{"formula": "ThNi5", "sg": "P6/mmm", "xc": "r²SCAN", "mean Bader effective charge QB of Th [e]": 1.72, "mean Bader effective charge QB of Ni [e]": -0.34}
{"formula": "MnFeTe2", "sg": "P-4m2", "xc": "r2SCAN+rVV10", "mean Bader effective charge QB of Mn [e]": 0.81, "mean Bader effective charge QB of Fe [e]": 0.56, "mean Bader effective charge QB of Te [e]": -0.68}
{"formula": "CsZnUSe3", "sg": "Cmcm", "xc": "r2SCAN+rVV10", "mean Bader effective charge QB of Cs [e]": 0.81, "mean Bader effective charge QB of Zn [e]": 0.72, "mean Bader effective charge QB of U [e]": 1.82, "mean Bader effective charge QB of Se [e]": -1.12}
{"formula": "NpCoGe2", "sg": "Cmcm", "xc": "r²SCAN", "mean Bader effective charge QB of Np [e]": 1.46, "mean Bader effective charge QB of Co [e]": -0.48, "mean Bader effective charge QB of Ge [e]": -0.49}
{"formula": "Y5ZnGa2", "sg": "I4/mcm", "xc": "r²SCAN", "mean Bader effective charge QB of Y [e]": 1.35, "mean Bader effective charge QB of Zn [e]": -2.62, "mean Bader effective charge QB of Ga [e]": -2.06}
{"formula": "Y2Al3Ge", "sg": "Pmm2", "xc": "r²SCAN", "mean Bader effective charge QB of Y [e]": 1.56, "mean Bader effective charge QB of Ge [e]": -2.45}
{"formula": "Na2CeSnBr8", "sg": "P2/m", "xc": "r2SCAN+rVV10", "mean Bader effective charge QB of Na [e]": 0.87, "mean Bader effective charge QB of Ce [e]": 2.02, "mean Bader effective charge QB of Sn [e]": 1.38, "mean Bader effective charge QB of Br [e]": -0.64}
{"formula": "Cs3Ag2PbBr9", "sg": "P-3m1", "xc": "r2SCAN+rVV10", "mean Bader effective charge QB of Cs [e]": 0.87, "mean Bader effective charge QB of Ag [e]": 0.63, "mean Bader effective charge QB of Pb [e]": 1.23, "mean Bader effective charge QB of Br [e]": -0.56}
{"formula": "Nb2TeSe8", "sg": "I422", "xc": "r2SCAN+rVV10", "mean Bader effective charge QB of Nb [e]": 1.60, "mean Bader effective charge QB of Te [e]": -0.05, "mean Bader effective charge QB of Se [e]": -0.40}
{"formula": "Rb2KCeBr6", "sg": "P21/c", "xc": "r2SCAN+U", "mean Bader effective charge QB of Rb [e]": 0.87, "mean Bader effective charge QB of K [e]": 0.85, "mean Bader effective charge QB of Ce [e]": 2.00, "mean Bader effective charge QB of Br [e]": -0.76}
{"formula": "V2Co2Pd", "sg": "P4/mbm", "xc": "r²SCAN", "mean Bader effective charge QB of V [e]": 1.09, "mean Bader effective charge QB of Co [e]": -0.77, "mean Bader effective charge QB of Pd [e]": -0.64}
{"formula": "Ba3In2", "sg": "P43212", "xc": "r²SCAN", "mean Bader effective charge QB of Ba [e]": 1.03, "mean Bader effective charge QB of In [e]": -1.54}